DFT results

Q: What does HISS give for Gd2Pd4SiGe3 in Amm2?
A: The DOS near E_F (about ±0.4 eV) is 0.351 states/eV per atom, the spin polarization near the Fermi level is -6.05 %, the maximum local spin moment is 7.127 μ_B and the ΔH_mix relative to GdPd₂Si₂ (I4/mmm) and GdPd₂Ge₂ (I4/mmm) is -1.993 meV/atom.

Task: estimate the WC result for a substitutional Re impurity at the Pb site (Re_Pb) in orthorhombic PbO₂ in Pnma (1 out of 8).
Answer: DOS near E_F (about ±0.4 eV) 0.102 states/eV per atom

Task: estimate the HSE result for a substitutional Si impurity at the P site (Si_P) (next to 1 La, 2 Sc and 3 Y) in monoclinic LaY₂ScP₄ in P2/m (1 out of 16).
Answer: DOS near E_F (about ±0.4 eV) 0.167 states/eV per atom

Task: estimate the r²SCAN result for Ti12CuNi3 in I4/mmm.
Answer: DOS near E_F (about ±0.4 eV) 1.130 states/eV per atom and ΔH_mix relative to Ti₃Cu (P4/mmm) and Ti₃Ni (P4/mmm) 8.395 meV/atom

Task: estimate the GGA-PBEsol result for tetragonal TaTi₄C₅ in I4/m.
Answer: DOS near E_F (about ±0.4 eV) 0.221 states/eV per atom

Q: What does r²SCAN give for a neutral Ge vacancy defect (v_Ge) (next to 2 Ge and 7 Sc) in orthorhombic Sc₃Ge₄ in Cmcm (42-atom supercell)?
A: The DOS near E_F (about ±0.4 eV) is 0.393 states/eV per atom.

Task: estimate the r²SCAN result for a neutral C vacancy (next to 6 Ti) in Ti3CrC4 in R-3m (32-atom cell).
Answer: DOS near E_F (about ±0.4 eV) 0.364 states/eV per atom, spin polarization near the Fermi level 42.58 %, total magnetization of the cell 6.722 μ_B and maximum local spin moment 1.871 μ_B

Q: What does r2SCAN+D3(BJ) give for a neutral Se vacancy defect (v_Se) (site 1 of 4) in trigonal Hf₃TaSe₈ in P-3m1 (36-atom supercell)?
A: The DOS near E_F (about ±0.4 eV) is 0.377 states/eV per atom.

Task: estimate the GGA-PBEsol result for a neutral C vacancy in Ta2CN in P-3m1 (32-atom cell).
Answer: DOS near E_F (about ±0.4 eV) 0.436 states/eV per atom

Q: What does HSE give for triclinic Au₈Ga₂Sb in P-1?
A: The DOS near E_F (about ±0.4 eV) is 0.243 states/eV per atom.

Q: What does r²SCAN give for a neutral Ga vacancy in ScZn2Ga in P4/mmm (32-atom cell)?
A: The DOS near E_F (about ±0.4 eV) is 0.515 states/eV per atom.

Task: estimate the optPBE-vdW result for a substitutional Ga impurity at the Si site (Ga_Si) (site 3 of 3) in orthorhombic Si₄GeSn₃ in Pmm2 (1 out of 16).
Answer: DOS near E_F (about ±0.4 eV) 0.172 states/eV per atom

Task: estimate the r²SCAN result for orthorhombic MnPt₄CoNi₃ in Imm2.
Answer: DOS near E_F (about ±0.4 eV) 0.870 states/eV per atom, spin polarization near the Fermi level -38.85 %, maximum local spin moment 3.811 μ_B and ΔH_mix relative to MnPt₄Ni₄ (I4/mmm) and MnPt₄Co₄ (I4/mmm) -2.913 meV/atom

Q: What does r2SCAN+rVV10 give for a neutral Se vacancy defect (v_Se) (6-fold site) in rhombohedral Sn₃Se₄ in R-3m (28-atom supercell)?
A: The DOS near E_F (about ±0.4 eV) is 0.404 states/eV per atom.

Task: estimate the vdW-DF2 result for a substitutional Sb impurity (Sb_Pt) in face-centered cubic Pt (1 out of 27).
Answer: DOS near E_F (about ±0.4 eV) 1.589 states/eV per atom

Task: estimate the GGA-PBEsol result for a substitutional Hg impurity at the Ga site (Hg_Ga) (next to 3 Pd, 2 Pt and 6 Ti) in hexagonal Ti₂PtPdGa₂ in P-6m2 (Hg doping level: 25%).
Answer: DOS near E_F (about ±0.4 eV) 0.620 states/eV per atom

Task: estimate the GGA-PBEsol result for a substitutional Ni impurity at the Fe site (Ni_Fe) in monoclinic YFe₂O₄ in P2/m (1 out of 8) (remark: doubtful: the moment doesn't fit the electron count, so bands are partly filled on this k-mesh).
Answer: DOS near E_F (about ±0.4 eV) 0.464 states/eV per atom, spin polarization near the Fermi level -0.68 %, total magnetization of the cell 2.911 μ_B and maximum local spin moment 3.459 μ_B

Task: estimate the LDA result for L12 Ni₃Ge.
Answer: DOS near E_F (about ±0.4 eV) 0.695 states/eV per atom

Task: estimate the BEEF-vdW result for orthorhombic Ca₂MgNi₂O₆ in Amm2.
Answer: DOS near E_F (about ±0.4 eV) 0.320 states/eV per atom, spin polarization near the Fermi level 26.30 % and maximum local spin moment 0.703 μ_B

Q: What does WC give for V-phase Sc₂AlSi₂?
A: The DOS near E_F (about ±0.4 eV) is 0.387 states/eV per atom.

Q: What does HSE give for a substitutional Cl impurity at the S site (Cl_S) in rhombohedral RbEuS₂ in R-3m (1 out of 14)?
A: The DOS near E_F (about ±0.4 eV) is 0.263 states/eV per atom, the spin polarization near the Fermi level is 100 %, the total magnetization of the cell is 43 μ_B and the maximum local spin moment is 6.329 μ_B.

Task: estimate the r²SCAN result for cubic double perovskite Sr₂CrReO₆ (remark: doubtful).
Answer: DOS near E_F (about ±0.4 eV) 0.225 states/eV per atom, spin polarization near the Fermi level -98.83 % and maximum local spin moment 2.536 μ_B

Q: What does GGA-PBEsol give for orthorhombic LaPdAs in Cmcm (remark: doubtful: the average over energy may be far from the value at the Fermi level itself, and can even change the other way)?
A: The DOS near E_F (about ±0.4 eV) is 0.494 states/eV per atom.

Task: estimate the r²SCAN result for a substitutional Ti impurity at the Ta site (Ti_Ta) in rhombohedral TaNbCo₃Cu in R3m (1 out of 4).
Answer: DOS near E_F (about ±0.4 eV) 1.245 states/eV per atom